Relaxed structures from a DFT study of a Ga vacancy near the interface of pseudomorphic Al0.5Ga0.5N on GaN(0001)

They can include metastable forms and reference structures, such as a clean host or a free molecule. Learned potentials proposed many of the starting structures, and made any amorphous part.

A periodic cell (Al80Ga239N320, net moment 3 μB), relaxed in HSE06:
639
Lattice="12.7344 11.0283 0 -12.7344 11.0283 0 0 0 25.6158" pbc="T T T"
N 0.001 1.84 0.726
N -4.778 4.594 0.681
N -1.591 4.597 0.725
N 1.589 4.595 0.68
N 4.777 4.597 0.725
N -6.37 7.351 0.682
N -3.182 7.354 0.726
N -0.003 7.351 0.68
N 3.185 7.354 0.724
N 6.364 7.351 0.68
N -11.141 10.111 0.726
N -7.962 10.108 0.682
N -4.774 10.111 0.726
N -1.595 10.108 0.681
N 1.593 10.111 0.724
N 4.772 10.108 0.68
N 7.96 10.111 0.726
N 11.14 10.108 0.682
N -9.554 12.866 0.681
N -6.366 12.868 0.726
N -3.186 12.865 0.681
N 0.001 12.868 0.726
N 3.181 12.866 0.681
N 6.368 12.868 0.726
N 9.548 12.865 0.681
N -4.778 15.623 0.681
N -1.591 15.625 0.726
N 1.589 15.623 0.682
N 4.777 15.625 0.726
N -3.182 18.382 0.726
N -0.003 18.379 0.682
N 3.185 18.382 0.726
Ga -3.189 3.674 1.334
Ga 0.004 3.679 1.347
Ga 3.178 3.674 1.333
Ga -4.781 6.431 1.334
Ga -1.587 6.436 1.347
Ga 1.586 6.431 1.333
Ga 4.779 6.437 1.346
Ga -9.547 9.193 1.348
Ga -6.373 9.188 1.334
Ga -3.179 9.194 1.347
Ga -0.005 9.188 1.333
Ga 3.188 9.193 1.346
Ga 6.361 9.188 1.333
Ga 9.555 9.193 1.347
Ga -7.965 11.945 1.334
Ga -1.598 11.945 1.334
Ga 4.77 11.945 1.333
Ga 11.137 11.945 1.334
Ga -11.138 11.95 1.347
Ga -4.771 11.951 1.348
Ga 1.596 11.95 1.347
Ga 7.963 11.951 1.347
Ga -6.363 14.708 1.347
Ga -3.189 14.702 1.334
Ga 0.004 14.708 1.348
Ga 3.178 14.702 1.334
Ga 6.371 14.708 1.348
Ga -4.781 17.459 1.333
Ga -1.588 17.465 1.348
Ga 1.586 17.459 1.335
Ga 4.78 17.465 1.348
Ga -0.006 20.216 1.334
N -3.187 3.675 3.295
N 0.001 3.677 3.302
N 3.181 3.675 3.294
N -4.778 6.432 3.295
N -1.591 6.435 3.302
N 1.589 6.432 3.294
N 4.776 6.435 3.302
N -9.55 9.191 3.304
N -6.37 9.189 3.295
N -3.183 9.192 3.303
N -0.003 9.19 3.294
N 3.184 9.192 3.302
N 6.364 9.189 3.295
N 9.552 9.191 3.303
N -11.142 11.948 3.303
N -7.962 11.946 3.295
N -4.775 11.949 3.303
N -1.595 11.947 3.295
N 1.593 11.949 3.303
N 4.773 11.946 3.295
N 7.96 11.949 3.303
N 11.14 11.946 3.295
N -6.366 14.706 3.303
N -3.186 14.704 3.295
N 0.001 14.706 3.304
N 3.181 14.704 3.295
N 6.368 14.706 3.304
N -4.778 17.461 3.295
N -1.591 17.463 3.304
N 1.589 17.46 3.296
N 4.776 17.462 3.304
N -0.003 20.217 3.295
Ga -0.002 1.837 3.93
Ga -4.776 4.596 3.934
Ga -1.594 4.595 3.929
Ga 1.592 4.596 3.932
Ga 4.774 4.595 3.929
Ga -6.367 7.353 3.934
Ga -3.186 7.352 3.93
Ga 0 7.353 3.933
Ga 3.182 7.352 3.929
Ga 6.367 7.353 3.933
Ga -11.145 10.109 3.93
Ga -7.959 10.11 3.934
Ga -4.778 10.109 3.93
Ga -1.592 10.11 3.933
Ga 1.59 10.109 3.929
Ga 4.775 10.11 3.933
Ga 7.957 10.109 3.93
Ga 11.143 10.11 3.934
Ga -9.551 12.867 3.933
Ga -6.369 12.866 3.93
Ga -3.184 12.867 3.934
Ga -0.002 12.866 3.93
Ga 3.183 12.867 3.933
Ga 6.365 12.866 3.93
Ga 9.551 12.867 3.934
Ga -4.775 15.624 3.933
Ga -1.594 15.623 3.931
Ga 1.592 15.624 3.934
Ga 4.773 15.623 3.931
Ga -3.186 18.38 3.93
Ga 0 18.381 3.934
Ga 3.182 18.38 3.931
N -0.002 1.837 5.889
N -4.776 4.595 5.892
N -1.594 4.595 5.889
N 1.59 4.595 5.891
N 4.774 4.595 5.889
N -6.369 7.352 5.892
N -3.186 7.352 5.889
N -0.002 7.352 5.891
N 3.182 7.352 5.889
N 6.366 7.352 5.891
N -11.144 10.109 5.89
N -7.96 10.109 5.892
N -4.778 10.109 5.89
N -1.594 10.11 5.891
N 1.59 10.109 5.889
N 4.774 10.11 5.891
N 7.958 10.109 5.889
N 11.142 10.109 5.892
N -9.552 12.865 5.891
N -6.369 12.866 5.89
N -3.185 12.867 5.892
N -0.002 12.866 5.89
N 3.183 12.866 5.891
N 6.366 12.866 5.89
N 9.55 12.866 5.892
N -4.776 15.624 5.891
N -1.594 15.623 5.891
N 1.591 15.623 5.893
N 4.774 15.623 5.891
N -3.185 18.38 5.89
N -0.001 18.38 5.892
N 3.182 18.38 5.891
Ga -3.185 3.676 6.524
Ga -0.003 3.675 6.522
Ga 3.183 3.675 6.521
Ga -4.777 6.433 6.524
Ga -1.595 6.433 6.522
Ga 1.59 6.433 6.522
Ga 4.774 6.433 6.523
Ga -9.553 9.19 6.524
Ga -6.368 9.19 6.524
Ga -3.186 9.19 6.524
Ga -0.002 9.191 6.521
Ga 3.182 9.19 6.523
Ga 6.367 9.191 6.522
Ga 9.549 9.19 6.524
Ga -11.144 11.947 6.524
Ga -7.96 11.947 6.524
Ga -4.777 11.947 6.524
Ga -1.593 11.948 6.524
Ga 1.59 11.948 6.524
Ga 4.774 11.948 6.524
Ga 7.957 11.947 6.524
Ga 11.142 11.947 6.524
Ga -6.369 14.704 6.523
Ga -3.185 14.705 6.525
Ga -0.002 14.704 6.525
Ga 3.183 14.704 6.525
Ga 6.365 14.704 6.525
Ga -4.776 17.461 6.524
Ga -1.594 17.461 6.525
Ga 1.591 17.461 6.525
Ga 4.773 17.461 6.524
Ga -0.001 20.218 6.524
N -3.185 3.676 8.482
N -0.004 3.675 8.482
N 3.182 3.674 8.478
N -4.777 6.433 8.482
N -1.596 6.432 8.482
N 1.589 6.433 8.48
N 4.773 6.433 8.484
N -9.553 9.189 8.484
N -6.369 9.19 8.482
N -3.186 9.19 8.484
N -0.004 9.192 8.478
N 3.181 9.19 8.484
N 6.367 9.191 8.479
N 9.549 9.19 8.484
N -11.145 11.946 8.484
N -7.96 11.947 8.482
N -4.778 11.947 8.485
N -1.594 11.948 8.482
N 1.59 11.948 8.483
N 4.774 11.948 8.482
N 7.957 11.947 8.485
N 11.141 11.947 8.482
N -6.369 14.704 8.483
N -3.186 14.705 8.483
N -0.002 14.704 8.485
N 3.182 14.703 8.483
N 6.365 14.704 8.485
N -4.777 17.461 8.481
N -1.594 17.461 8.485
N 1.59 17.461 8.483
N 4.773 17.46 8.485
N -0.001 20.218 8.482
Ga -0.003 1.836 9.117
Ga -4.776 4.595 9.115
Ga -1.594 4.595 9.118
Ga 1.591 4.592 9.109
Ga 4.772 4.592 9.114
Ga -6.368 7.352 9.115
Ga -3.187 7.352 9.117
Ga -0.004 7.354 9.109
Ga 3.179 7.351 9.111
Ga 6.368 7.354 9.112
Ga -11.145 10.107 9.117
Ga -7.96 10.109 9.115
Ga -4.779 10.109 9.118
Ga -1.594 10.111 9.114
Ga 1.586 10.109 9.114
Ga 4.777 10.11 9.112
Ga 7.957 10.109 9.118
Ga 11.142 10.109 9.115
Ga -9.552 12.865 9.114
Ga -6.37 12.866 9.118
Ga -3.185 12.867 9.116
Ga -0.003 12.865 9.118
Ga 3.183 12.865 9.117
Ga 6.365 12.865 9.118
Ga 9.551 12.867 9.115
Ga -4.777 15.625 9.117
Ga -1.595 15.622 9.118
Ga 1.591 15.623 9.116
Ga 4.772 15.622 9.118
Ga -3.187 18.38 9.118
Ga -0.001 18.38 9.115
Ga 3.181 18.379 9.118
N -0.004 1.835 11.077
N -4.774 4.596 11.073
N -1.594 4.595 11.079
N 1.593 4.591 11.063
N 4.767 4.592 11.072
N 3.175 7.349 11.082
N -6.368 7.352 11.072
N -3.189 7.351 11.077
N -0.003 7.357 11.063
N 6.366 7.357 11.067
N -11.147 10.106 11.078
N -7.959 10.109 11.072
N -4.781 10.108 11.078
N -1.594 10.112 11.072
N 1.584 10.105 11.072
N 4.778 10.108 11.067
N 7.957 10.109 11.079
N 11.144 10.11 11.072
N -9.551 12.864 11.072
N -6.373 12.865 11.078
N -3.185 12.869 11.073
N -0.005 12.864 11.079
N 3.184 12.863 11.076
N 6.364 12.864 11.079
N 9.553 12.868 11.073
N -4.779 15.627 11.075
N -1.597 15.621 11.079
N 1.592 15.623 11.073
N 4.771 15.62 11.079
N -3.188 18.379 11.079
N 0.001 18.38 11.073
N 3.179 18.378 11.078
Ga -3.186 3.675 11.716
Ga 0.002 3.676 11.704
Ga 3.178 3.672 11.711
Ga -4.78 6.432 11.715
Ga -1.592 6.436 11.704
Ga 1.588 6.432 11.701
Ga 4.766 6.438 11.694
Ga -9.551 9.19 11.705
Ga -6.372 9.188 11.715
Ga -3.186 9.192 11.704
Ga -0.007 9.189 11.711
Ga 3.182 9.181 11.694
Ga 6.364 9.19 11.715
Ga 9.552 9.191 11.704
Ga -11.143 11.946 11.704
Ga -7.963 11.944 11.715
Ga -4.777 11.949 11.704
Ga -1.598 11.947 11.715
Ga 1.591 11.944 11.707
Ga 4.773 11.942 11.718
Ga 7.961 11.949 11.705
Ga 11.139 11.945 11.715
Ga -6.372 14.707 11.707
Ga -3.19 14.705 11.717
Ga -0.001 14.705 11.705
Ga 3.179 14.7 11.717
Ga 6.368 14.705 11.705
Ga -4.783 17.463 11.718
Ga -1.592 17.462 11.704
Ga 1.588 17.458 11.716
Ga 4.775 17.461 11.705
Ga -0.003 20.216 11.715
N 1.36 6.3 13.618
N 4.981 6.352 13.607
N 3.215 9.412 13.607
N 3.151 3.644 13.682
N -3.215 3.66 13.684
N 0.021 3.676 13.66
N -4.813 6.416 13.683
N -1.582 6.453 13.66
N -9.521 9.205 13.66
N -6.4 9.171 13.684
N -3.159 9.21 13.66
N -0.045 9.18 13.682
N 6.351 9.182 13.686
N 9.586 9.209 13.66
N -7.99 11.924 13.684
N -1.628 11.934 13.684
N 4.757 11.942 13.687
N 11.11 11.925 13.683
N -11.114 11.959 13.66
N -4.746 11.963 13.66
N 1.613 11.973 13.662
N 7.993 11.97 13.66
N -6.336 14.711 13.662
N -3.217 14.689 13.685
N 0.027 14.725 13.66
N 3.152 14.686 13.685
N 6.399 14.727 13.659
N -4.791 17.449 13.687
N 1.562 17.443 13.684
N -1.557 17.479 13.659
N 4.803 17.478 13.66
N -0.03 20.199 13.684
Ga -0.002 1.826 14.28
Al -4.776 4.597 14.265
Ga -1.589 4.598 14.278
Al 1.591 4.551 14.282
Ga 4.763 4.569 14.296
Al -6.373 7.351 14.265
Ga -3.196 7.357 14.28
Al -0.04 7.376 14.282
Al 6.397 7.379 14.287
Ga -11.14 10.106 14.279
Al -7.962 10.105 14.265
Ga -4.778 10.11 14.279
Al -1.605 10.116 14.266
Ga 1.562 10.114 14.296
Al 4.813 10.124 14.287
Ga 7.975 10.119 14.281
Al 11.144 10.107 14.266
Al -9.552 12.853 14.266
Ga -6.365 12.86 14.28
Al -3.189 12.869 14.265
Ga -0.005 12.874 14.28
Al 3.182 12.863 14.266
Ga 6.377 12.878 14.28
Al 9.552 12.868 14.266
Al -4.781 15.626 14.266
Ga -1.592 15.626 14.279
Al 1.59 15.622 14.265
Ga 4.776 15.624 14.278
Ga -3.17 18.384 14.281
Al 0.001 18.378 14.265
Ga 3.185 18.38 14.279
N 0.028 1.851 16.239
N -4.807 4.578 16.162
N -1.563 4.613 16.237
N 1.559 4.564 16.167
N 4.805 4.6 16.242
N -6.402 7.333 16.162
N -0.044 7.34 16.167
N 6.348 7.34 16.171
N -3.16 7.37 16.238
N -11.114 10.124 16.238
N -7.992 10.089 16.162
N -4.749 10.125 16.238
N -1.628 10.093 16.163
N 1.61 10.134 16.242
N 4.755 10.101 16.17
N 7.992 10.129 16.24
N 11.112 10.09 16.163
N -9.584 12.844 16.163
N -3.218 12.849 16.162
N 3.151 12.848 16.163
N 9.52 12.849 16.162
N -6.339 12.879 16.238
N 0.025 12.887 16.238
N 6.4 12.888 16.239
N -4.809 15.605 16.163
N -1.564 15.642 16.238
N 1.558 15.605 16.162
N 4.804 15.64 16.237
N -3.15 18.399 16.239
N -0.031 18.362 16.162
N 3.212 18.396 16.237
N 3.215 7.371 16.382
Ga -3.193 3.672 16.806
Al 0.001 3.675 16.804
Ga 3.175 3.666 16.814
Ga -4.787 6.429 16.808
Al -1.593 6.436 16.804
Ga 1.576 6.425 16.776
Al 4.796 6.428 16.784
Al -9.546 9.192 16.802
Ga -6.378 9.184 16.807
Al -3.181 9.194 16.803
Ga -0.013 9.189 16.814
Al 3.189 9.213 16.784
Ga 6.363 9.189 16.817
Al 9.559 9.194 16.804
Al -11.138 11.948 16.803
Ga -7.969 11.939 16.807
Al -4.771 11.949 16.803
Ga -1.604 11.944 16.807
Ga 11.133 11.941 16.808
Al 1.594 11.958 16.803
Ga 4.769 11.951 16.81
Al 7.967 11.953 16.804
Al -6.359 14.702 16.804
Ga -3.193 14.7 16.806
Al 0.004 14.71 16.802
Ga 3.174 14.7 16.806
Al 6.373 14.711 16.803
Ga -4.776 17.455 16.81
Al -1.584 17.465 16.803
Ga 1.583 17.456 16.806
Al 4.779 17.464 16.802
Ga -0.009 20.212 16.807
N 0.032 3.694 18.697
N 4.818 6.448 18.692
N -1.561 6.453 18.697
N -9.517 9.21 18.697
N -3.151 9.211 18.697
N 3.218 9.221 18.692
N 9.586 9.211 18.698
N -11.109 11.966 18.697
N -4.741 11.966 18.697
N 1.625 11.971 18.697
N 7.994 11.969 18.698
N -6.331 14.722 18.697
N 0.033 14.726 18.697
N 6.401 14.726 18.697
N -1.557 17.482 18.697
N 4.809 17.482 18.697
N -3.216 3.659 18.765
N 3.152 3.656 18.769
N -4.808 6.416 18.766
N 1.554 6.412 18.756
N -6.4 9.172 18.766
N -0.034 9.174 18.769
N 6.338 9.174 18.771
N -7.991 11.928 18.766
N -1.624 11.93 18.766
N 4.745 11.934 18.768
N 11.11 11.929 18.767
N -3.215 14.686 18.765
N 3.152 14.688 18.765
N -4.803 17.443 18.768
N 1.56 17.444 18.766
N -0.031 20.2 18.766
Ga 0.008 1.842 19.336
Al -4.781 4.593 19.335
Ga -1.584 4.6 19.336
Al 1.585 4.593 19.331
Ga 4.785 4.6 19.334
Al -6.374 7.349 19.335
Al -0.006 7.348 19.331
Al 6.364 7.349 19.334
Ga -3.177 7.358 19.336
Ga 3.192 7.358 19.312
Ga -11.134 10.114 19.336
Al -7.965 10.106 19.335
Ga -4.768 10.114 19.336
Al -1.599 10.107 19.336
Ga 1.6 10.117 19.334
Al 4.77 10.109 19.334
Ga 7.97 10.116 19.338
Al 11.137 10.106 19.336
Al -9.557 12.862 19.336
Ga -6.359 12.87 19.336
Al -3.19 12.864 19.335
Ga 0.007 12.873 19.336
Al 3.177 12.865 19.335
Ga 6.377 12.874 19.337
Al 9.545 12.864 19.335
Al -4.78 15.62 19.335
Ga -1.584 15.629 19.336
Al 1.586 15.621 19.335
Ga 4.783 15.629 19.335
Ga -3.173 18.386 19.337
Al -0.005 18.377 19.335
Ga 3.192 18.385 19.336
N -4.811 4.576 21.227
N 1.556 4.575 21.225
N -6.403 7.332 21.227
N -0.036 7.333 21.225
N 6.333 7.333 21.226
N -7.994 10.089 21.227
N -1.628 10.09 21.228
N 4.741 10.091 21.226
N 11.108 10.089 21.228
N -9.586 12.846 21.228
N -3.219 12.847 21.227
N 3.148 12.847 21.227
N 9.516 12.847 21.228
N -4.81 15.603 21.228
N 1.556 15.604 21.227
N -0.035 18.361 21.228
N 0.03 1.856 21.297
N -1.562 4.613 21.297
N 4.806 4.613 21.295
N -3.154 7.371 21.297
N 3.214 7.371 21.284
N -11.112 10.127 21.297
N -4.746 10.127 21.297
N 1.621 10.128 21.295
N 7.99 10.128 21.298
N -6.337 12.884 21.297
N 0.03 12.885 21.297
N 6.398 12.885 21.297
N -1.562 15.642 21.297
N 4.805 15.642 21.297
N -3.153 18.399 21.298
N 3.214 18.398 21.297
Ga -3.194 3.671 21.865
Al 0.005 3.68 21.865
Ga 3.173 3.671 21.863
Ga -4.786 6.428 21.865
Al -1.586 6.437 21.865
Ga 1.584 6.429 21.858
Al 4.779 6.438 21.86
Al -9.546 9.193 21.866
Ga -6.378 9.185 21.865
Al -3.179 9.194 21.867
Ga -0.01 9.185 21.863
Al 3.189 9.192 21.86
Ga 6.357 9.185 21.863
Al 9.556 9.194 21.867
Ga -7.969 11.942 21.865
Ga -1.602 11.942 21.865
Ga 4.765 11.942 21.864
Ga 11.132 11.942 21.865
Al -11.138 11.95 21.867
Al -4.771 11.951 21.866
Al 1.597 11.951 21.866
Al 7.964 11.952 21.867
Al -6.362 14.708 21.866
Ga -3.194 14.699 21.865
Al 0.005 14.708 21.866
Ga 3.173 14.699 21.865
Al 6.372 14.708 21.866
Ga -4.786 17.456 21.864
Al -1.587 17.465 21.867
Ga 1.582 17.456 21.865
Al 4.78 17.465 21.866
Ga -0.01 20.213 21.865
N -3.218 3.657 23.823
N 0.035 3.697 23.76
N 3.149 3.657 23.822
N -4.81 6.414 23.823
N 1.558 6.415 23.819
N -1.557 6.454 23.76
N 4.809 6.454 23.757
N -9.516 9.211 23.761
N -6.402 9.171 23.823
N -3.149 9.211 23.761
N -0.034 9.171 23.822
N 3.218 9.21 23.757
N 6.333 9.171 23.822
N 9.586 9.211 23.762
N -7.993 11.928 23.823
N -1.626 11.928 23.823
N 4.741 11.928 23.823
N 11.108 11.928 23.824
N -11.108 11.968 23.761
N -4.741 11.968 23.761
N 1.627 11.968 23.761
N 7.994 11.968 23.762
N -6.332 14.725 23.761
N -3.218 14.685 23.823
N 0.035 14.725 23.761
N 3.149 14.686 23.823
N 6.402 14.725 23.761
N -4.81 17.442 23.823
N 1.558 17.442 23.824
N -1.557 17.482 23.762
N 4.81 17.482 23.761
N -0.034 20.199 23.824
Ga 0.005 1.842 24.389
Al -4.779 4.594 24.398
Ga -1.587 4.599 24.389
Al 1.588 4.594 24.396
Ga 4.78 4.599 24.387
Al -6.371 7.351 24.399
Ga -3.178 7.356 24.389
Al -0.003 7.351 24.396
Ga 3.188 7.356 24.387
Al 6.362 7.351 24.396
Ga -11.138 10.113 24.39
Al -7.963 10.108 24.398
Ga -4.771 10.113 24.39
Al -1.596 10.108 24.398
Ga 1.597 10.112 24.387
Al 4.771 10.107 24.396
Ga 7.964 10.113 24.389
Al 11.139 10.108 24.399
Al -9.555 12.865 24.398
Ga -6.362 12.87 24.39
Al -3.188 12.865 24.398
Ga 0.005 12.87 24.39
Al 3.18 12.865 24.398
Ga 6.372 12.87 24.39
Al 9.547 12.865 24.398
Al -4.779 15.622 24.398
Ga -1.587 15.627 24.39
Al 1.588 15.622 24.399
Ga 4.78 15.627 24.39
Ga -3.179 18.384 24.39
Al -0.004 18.379 24.399
Ga 3.189 18.384 24.39
